First-principles data

crystal, symmetry, system, functional, remark, result
CuBeAlO3, P3m1, -, "r²SCAN, harmonic", -, "lowest optical phonon at Γ (negative if imaginary) by r2SCAN 142 cm⁻¹; highest phonon at Γ without the LO shift by r2SCAN 908 cm⁻¹; lowest phonon among the waves that double the cell (negative if imaginary) by r2SCAN 69 cm⁻¹; most imaginary phonon (negative, or 0 if there is none) by r2SCAN 0 cm⁻¹; top of the phonon spectrum by r2SCAN 1009 cm⁻¹; mean phonon frequency by r2SCAN 484 cm⁻¹"
TaNiIr, Pnma, "(210) slab, no spin", r2SCAN meta-GGA, -, work function 4.9 eV
KBa3Bi4O12, P-42m, -, r²SCAN+rVV10, -, formation energy -1.9 eV/atom
TmCrS3, P6322, -, r2SCAN meta-GGA, -, "electrons' distance to the next band at their edge 0.66 eV; holes' least distance to the next band, among the states near their edge 0.12 eV; hole mass in the lightest direction 1.87 mₑ; hole mass in the heaviest direction 3.92 mₑ; distance from the holes' edge to the other spin's 0.00 eV; holes' distance to the next band at their edge 0.20 eV"
BaNiO3, Pnma, -, r²SCAN+U, -, density 6.12 g/cm³; energy above competing phases -69 meV/atom
HfMn3Co4, P4/mmm, -, r2SCAN meta-GGA, -, volume 13 Å³/atom
ZrMo2O8, C2/m, -, r²SCAN+rVV10, relaxed again to a c axis 8% shorter than its try's; without LO-TO splitting, highest zone-center phonon frequency 992 cm-1
Ta4CoSi, P4/mbm, -, r2SCAN meta-GGA, -, net magnetic moment 0.0 μB/atom